Simulation summary

amorphous form of InGaZnO4, Ga atom (bonded to 4 O at 1.80 to 1.86 Å), defect-free, melt-quenched sample 1
functional: r2SCAN
remark: such values missed their lab check; a learned potential made the glass
nuclear quadrupole coupling constant C_Q of ⁷¹Ga: 12.3 MHz
asymmetry ηQ of the quadrupole coupling tensor: 0.31

amorphous InGaZnO_x (In/Ga/Zn molar ratio 1/3/6), Ga atom (bonded to 4 O; 3.76 Å from the defect) at an O vacancy (charge +2; the missing O was bonded to 1 Ga and 3 Zn; nearest metals Zn at 2.1 Å, Zn at 2.4 Å, Ga at 2.5 Å, Ga at 2.9 Å and Zn at 3.2 Å)
functional: r2SCAN
remark: such values missed their lab check; a learned potential made the glass; the structure isn't a minimum in HSE06; includes a lasting rearrangement of the glass; the sign means little, as η is near 1
nuclear quadrupole coupling constant C_Q of ⁷¹Ga: 19.7 MHz
asymmetry ηQ of the quadrupole coupling tensor: 0.93

amorphous InGaZnO_x (In/Ga/Zn molar ratio 3/1/1), Ga atom (bonded to 4 O; 3.84 Å from the defect) at interstitial H (charge -1; as H on metal; nearest metals In at 1.8 Å, In at 2.2 Å, Ga at 2.6 Å, In at 2.8 Å and In at 3.4 Å)
functional: LAK on r2SCAN geometries
remark: such values missed their lab check; a learned potential made the glass; usually not the lowest form at this charge; includes a lasting rearrangement of the glass
nuclear quadrupole coupling constant C_Q of ⁷¹Ga: 19.4 MHz

amorphous In-Ga-Zn oxide (In:Ga:Zn = 2:1:1), Ga atom (bonded to 5 O; 2.77 Å from the defect) at an O vacancy holding two H (charge 0; as two H on metals; the missing O was bonded to 2 Ga and 1 Zn; nearest metals Ga at 1.9 Å, Zn at 1.9 Å, Ga at 2.2 Å, Ga at 2.8 Å and In at 3.6 Å)
functional: LAK on r2SCAN geometries
remark: such values missed their lab check; a learned potential made the glass; includes a lasting rearrangement of the glass; the sign means little, as η is near 1
nuclear quadrupole coupling constant C_Q of ⁷¹Ga: 8.0 MHz

amorphous In-Ga-Zn oxide (In:Ga:Zn = 1:4:1), Ga atom (bonded to 4 O; to 5 O without the defect; 2.22 Å from the defect) at an O vacancy (charge +2; the missing O was bonded to 2 In and 1 Ga; nearest metals Ga at 2.2 Å, In at 2.5 Å, In at 2.6 Å, Ga at 3.1 Å and In at 3.4 Å)
functional: LAK on r2SCAN geometries
remark: such values missed their lab check; a learned potential made the glass
nuclear quadrupole coupling constant C_Q of ⁷¹Ga: -7.5 MHz

amorphous InGaZnO_x (In/Ga/Zn molar ratio 2/2/1), Ga atom (bonded to 4 O; 3.51 Å from the defect) at interstitial H (charge -1; as H on metal; nearest metals In at 1.7 Å, In at 3.1 Å, In at 3.2 Å, Ga at 3.4 Å and Ga at 3.5 Å)
functional: r2SCAN
remark: such values missed their lab check; a learned potential made the glass; usually not the lowest form at this charge; includes a lasting rearrangement of the glass
nuclear quadrupole coupling constant C_Q of ⁷¹Ga: -12.6 MHz
asymmetry ηQ of the quadrupole coupling tensor: 0.65

amorphous InGaZnO_x (In/Ga/Zn molar ratio 1/1/2), Ga atom (bonded to 5 O at 1.85 to 2.01 Å), defect-free, melt-quenched sample 1
functional: HSE06 on r2SCAN geometries
remark: such values missed their lab check; a learned potential made the glass
nuclear quadrupole coupling constant C_Q of ⁷¹Ga: -12.4 MHz

amorphous Ga2O3, Ga atom (bonded to 5 O; 3.05 Å from the defect) at an O vacancy (charge 0; the missing O was bonded to 2 Ga; nearest metals Ga at 1.3 Å, Ga at 1.6 Å, Ga at 3.0 Å, Ga at 3.5 Å and Ga at 3.7 Å)
functional: HSE06 on r2SCAN geometries
remark: such values missed their lab check; a learned potential made the glass; includes a lasting rearrangement of the glass
nuclear quadrupole coupling constant C_Q of ⁷¹Ga: 23.0 MHz